SrZn2As2 (P-3m1) was studied in ensemble Monte Carlo (on r2SCAN's valleys corrected by HSE06) (remark: with couplings borrowed from higher states), where its electron drift velocity at 100 kV/cm equals 0.79 10⁷ cm/s.

ZnGeAsP (I2_12_12_1, no. 24) was studied in ensemble Monte Carlo (on r2SCAN's valleys corrected by HSE06), where its electron drift velocity at 100 kV/cm equals 0.70 10⁷ cm/s.

Within ensemble Monte Carlo (on r2SCAN's valleys corrected by HSE06), zinc-blende AlP is found to have an electron drift velocity at 100 kV/cm of 1.50 10⁷ cm/s.

Within ensemble Monte Carlo (on r2SCAN's valleys corrected by HSE06), luzonite-type In0.25Ga0.75P is found to have an electron drift velocity at 100 kV/cm of 0.87 10⁷ cm/s.

Within ensemble Monte Carlo (on r2SCAN's valleys corrected by HSE06), Ga2Mg2Te5 (P-3m1, no. 164) is found to have an electron drift velocity at 100 kV/cm of 0.81 10⁷ cm/s.

Cs2Mg2Te3 (C2/m) was studied in ensemble Monte Carlo (on r2SCAN's valleys corrected by HSE06), where its electron drift velocity at 100 kV/cm equals 0.83 10⁷ cm/s.

Zn2Ge2AsP3 (C2) was studied in ensemble Monte Carlo (on r2SCAN's valleys corrected by HSE06), where its electron drift velocity at 100 kV/cm equals 0.72 10⁷ cm/s.

Within ensemble Monte Carlo (on r2SCAN's valleys corrected by HSE06, with an input set by hand), TiGeO4 (Cmmm) (bands: hse06, direction: fastest, kelvin: 300, field: 100, length: 50, height: 0.05) (remark: with an input chosen by hand) is found to have an electron drift velocity at 100 kV/cm of 0.69 10⁷ cm/s, an average energy per electron in an electric field of 100 kV/cm of 0.072 eV, an average electron transit velocity for the first 50 nm traveled in a 100 kV/cm field of 0.66 10⁷ cm/s and an electron mobility parallel to the electric field (Monte Carlo) of 110 cm²/(V s).

ordered AlAs0.5P0.5 (I-42d, no. 122) was studied in ensemble Monte Carlo (on r2SCAN's valleys corrected by HSE06), where its electron drift velocity at 100 kV/cm equals 1.43 10⁷ cm/s.

Within ensemble Monte Carlo (on r2SCAN's valleys corrected by HSE06), Ga7AlP8 (F-43m) (remark: with couplings borrowed from higher states) is found to have an electron drift velocity at 100 kV/cm of 0.96 10⁷ cm/s.

Zn2GeSe4 (I-42m, no. 121) was studied in ensemble Monte Carlo (on r2SCAN's valleys corrected by HSE06), where its electron drift velocity at 100 kV/cm equals 0.44 10⁷ cm/s.

Al2GeS (I-42d, no. 122) was studied in ensemble Monte Carlo (on r2SCAN's valleys corrected by HSE06), where its electron drift velocity at 100 kV/cm equals 1.26 10⁷ cm/s.

Within ensemble Monte Carlo (on r2SCAN's valleys corrected by HSE06), Be2SnGeP4 (I-4) (remark: with couplings borrowed from higher states) is found to have an electron drift velocity at 100 kV/cm of 1.07 10⁷ cm/s.